First-principles data

At the HSE06 level, Ca₈SnPbO₁₀ (P4) (remark: doubtful: it includes the strain energy of another functional's geometry) shows an E_mix (ref. Ca₄PbO₅ and Ca₄SnO₅, both I4) of 1.672 meV atom⁻¹.